Relaxed structures from a DFT study of an ordered monolayer of the phosphonic acid C12H11O3P (R-PO(OH)2 → RPO3H* + ½ H2, R = biphenyl-4-yl) on bare Ru(0001)

They can include metastable forms, forms that only their symmetry keeps from distorting, and reference structures, such as a clean host or a free molecule. Many lattices were held, and may come from another functional. Learned potentials proposed many of the starting structures, and made any amorphous part.

A slab (24 C, 20 H, 6 O, 2 P and 32 Ru atoms), relaxed in rev-vdW-DF2 with the first 16 atoms held:
84
Lattice="-6.7425 -2.3357 0 1.3485 -7.007 0 0 0 36" pbc="T T F"
Ru -5.394 -7.786 1
Ru -2.697 -7.786 1
Ru -4.045 -5.45 1
Ru -1.349 -5.45 1
Ru -5.394 -3.114 1
Ru -2.697 -3.114 1
Ru 0 -3.114 1
Ru -1.349 -0.779 1
Ru -4.045 -8.564 3.126
Ru -5.394 -6.228 3.126
Ru -2.697 -6.228 3.126
Ru 0 -6.228 3.126
Ru -4.046 -3.893 3.126
Ru -1.349 -3.893 3.126
Ru -2.697 -1.557 3.126
Ru 0 -1.557 3.126
Ru -5.404 -7.779 5.277
Ru -2.696 -7.774 5.274
Ru -4.054 -5.449 5.282
Ru -1.352 -5.445 5.28
Ru -5.393 -3.121 5.26
Ru -2.702 -3.115 5.262
Ru -0.007 -3.105 5.273
Ru -1.353 -0.775 5.274
Ru -4.039 -8.571 7.298
Ru -0.025 -6.207 7.32
Ru -4.033 -3.898 7.304
Ru -1.376 -3.903 7.306
Ru -2.692 -1.584 7.335
Ru -5.437 -6.223 7.363
Ru -2.7 -6.203 7.365
Ru 0.008 -1.542 7.351
O -2.494 -1.969 9.441
O -4.024 -8.535 9.46
O -5.428 -6.345 9.531
O -2.859 -6.315 9.577
O 0.002 -1.248 9.577
H -6.009 -2.352 9.69
P -4.16 -7.025 10.018
H -1.421 -6.458 10.084
P -1.425 -1.179 10.185
O -0.42 -6.636 10.269
H -1.804 -3.848 11.224
H -4.229 -1.997 11.647
C -4.164 -7.262 11.794
C -1.375 -1.818 11.857
C -1.621 -3.185 12.075
C -3.432 -8.341 12.319
H -5.468 -5.594 12.252
C -4.891 -6.43 12.658
H 0.4 -6.917 12.791
C -1.125 -0.978 12.951
C -1.638 -3.693 13.371
H -1.818 -4.762 13.518
C -3.43 -8.585 13.687
C -4.895 -6.691 14.029
H -4.23 -2.438 14.081
C -1.139 -1.495 14.244
C -1.408 -2.856 14.481
C -4.17 -7.772 14.563
H -5.469 -6.045 14.7
H -0.973 -0.819 15.086
H -2.933 -4.92 15.41
C -1.48 -3.374 15.865
C -4.19 -8.088 16.008
H -3.403 -1.395 16.124
H 0.411 -5.504 16.236
C -2.325 -4.453 16.189
C -2.999 -8.43 16.672
C -5.393 -8.097 16.735
H -0.047 -1.957 16.679
C -0.734 -2.779 16.901
C -2.433 -4.91 17.502
H -3.105 -5.741 17.73
C -4.356 -1.766 18.023
C -5.403 -8.464 18.082
C -0.841 -3.238 18.213
C -1.694 -4.302 18.52
H -3.417 -2.02 18.518
H 0.392 -6.151 18.623
C -4.212 -8.8 18.73
H -0.243 -2.766 18.997
H -1.783 -4.657 19.549
H -5.571 -2.074 19.786
